With r2SCAN, we obtain for monoclinic ZrPdAu4 (C2/m, no. 12) a K0 of 164 GPa. With r2SCAN, we obtain for Ca5Ga2Al3Sn (P-6m2) a K0 of 48 GPa. Calculations on tetragonal TaCo4Al3 (I4/mmm, no. 139) with r2SCAN yield a K0 of 198 GPa. With r²SCAN+U+rVV10, we obtain for triclinic W4PCl11 (P1, no. 1) a K0 of 17 GPa. With r2SCAN, we obtain for tetragonal Ti5Ru (P4/mmm, no. 123) a K0 of 132 GPa. Calculations on MnNiSb2 (P-3m1) with r2SCAN yield a K0 of 78 GPa. Calculations on Ca2Au2Ga3 (C2/m) with r2SCAN yield a K0 of 70 GPa. With r2SCAN, we obtain for La2RuRh3 (P63/mmc) a K0 of 145 GPa.